Task: estimate the hybrid DFT (HSE06) result for V5Al (Cmmm).
Answer: N(E) within ~0.2 eV of EF 0.592 states/eV per atom

Task: estimate the DFT (PBEsol) result for Fe3Co4Ge (P4/mmm) (under 4 GPa pressure).
Answer: N(E) within ~0.2 eV of EF 0.782 states/eV per atom, spin polarization ratio near the Fermi energy -52.84 % and maximum spin magnetic moment on a single atom 2.787 Bohr magnetons

Task: estimate the MVS result for RuO2 (P4_2/mnm).
Answer: N(E) within ~0.2 eV of EF 0.552 states/eV per atom

Q: What does rev-vdW-DF2 give for RhPtCu4 (P4/mmm)?
A: The N(E) within ~0.2 eV of EF is 0.774 states/eV per atom.

Task: estimate the SCAN result for MnIrCoGe (F-43m) (under 6 GPa pressure).
Answer: N(E) within ~0.2 eV of EF 0.243 states/eV per atom, mean Fermi velocity ⟨vF⟩ 6.020 10⁵ m/s, spin polarization ratio near the Fermi energy 93.68 % and maximum spin magnetic moment on a single atom 3.445 Bohr magnetons

Q: What does DFT (PBEsol) give for HfFe5 (F-43m) (under 2.5 GPa pressure)?
A: The N(E) within ~0.2 eV of EF is 0.910 states/eV per atom, the spin polarization ratio near the Fermi energy is -22.85 % and the maximum spin magnetic moment on a single atom is 2.800 Bohr magnetons.

Q: What does DFT (PBEsol) give for MgNbI4 (R-3m)?
A: The N(E) within ~0.2 eV of EF is 0.466 states/eV per atom.

Task: estimate the DFT (PBEsol) result for Hf2CSb (P6_3/mmc).
Answer: N(E) within ~0.2 eV of EF 0.444 states/eV per atom, arithmetic mean of the Voigt and Reuss shear moduli 70.62 GPa, Young's modulus E in the Hill approximation 183.8 GPa, C11 210.1 GPa, C12 126.8 GPa and C13 112.7 GPa

Q: What does r2SCAN-L give for Ga3SbN3As (P3m1) (keeping the Ga3AlN3As lattice)?
A: The N(E) within ~0.2 eV of EF is 0.193 states/eV per atom.

Q: What does rVV10 give for MgTl2Te4 (R-3m)?
A: The N(E) within ~0.2 eV of EF is 0.242 states/eV per atom, the arithmetic mean of the Voigt and Reuss shear moduli is 9.12 GPa, the Young's modulus E in the Hill approximation is 24.57 GPa, the C11 is 40.14 GPa, the C12 is 23.34 GPa and the C13 is 15.35 GPa.

Q: What does DFT (PBEsol) give for CaInF6 (Fm-3m)?
A: The N(E) within ~0.2 eV of EF is 1.677 states/eV per atom, the arithmetic mean of the Voigt and Reuss shear moduli is 13.56 GPa, the Young's modulus E in the Hill approximation is 37.45 GPa, the C11 is 123.0 GPa, the C12 is 16.92 GPa and the C44 is 2.67 GPa.

Q: What does DFT (LDA) give for CdRuNiPb (F-43m)?
A: The N(E) within ~0.2 eV of EF is 0.631 states/eV per atom and the mean Fermi velocity ⟨vF⟩ is 4.199 10⁵ m/s.

Task: estimate the AM05 result for TaVC2 (Pmmn).
Answer: N(E) within ~0.2 eV of EF 0.458 states/eV per atom

Q: What does BLYP give for MgHfIrAl (F-43m) (keeping the MgHfIrGa lattice)?
A: The N(E) within ~0.2 eV of EF is 0.351 states/eV per atom and the mean Fermi velocity ⟨vF⟩ is 3.597 10⁵ m/s.

Task: estimate the DFT (r2SCAN) result for NiPt3 (Pmmm) (keeping the NiCu3 lattice).
Answer: N(E) within ~0.2 eV of EF 1.282 states/eV per atom

Task: estimate the rev-vdW-DF2 result for Ni2Co3 (R-3m).
Answer: N(E) within ~0.2 eV of EF 1.049 states/eV per atom, spin polarization ratio near the Fermi energy -70.35 % and maximum spin magnetic moment on a single atom 1.633 Bohr magnetons